| Compound | Space group | Case | Functional | Result |
|---|---|---|---|---|
| Ge2Ni3PdSi2 | Pm, #6 | +1% biaxial strain parallel to (001) | DFT-PBE | density of states within about 0.2 eV of the Fermi level 0.309 states/eV per atom; energy relative to the unstrained cell 1.461 meV/atom; mean in-plane stress, positive in tension 1.846 GPa |
| CuGa2GeN4 | P-6m2 | - | PET-MAD-S 1.6 (machine-learned potential) | lowest optical phonon at the zone centre (negative if imaginary) -63.93 cm⁻¹ |
| AlAs2Ga2Sb | Imm2, #44 | -0.75% strain applied along the [100] axis | DFT-PBEsol | calculated band gap 0.39 eV |
| NbS3SeTa | P3m1, #156 | +0.8% biaxial strain parallel to (0001) | optB88-vdW | calculated band gap 0.00 eV |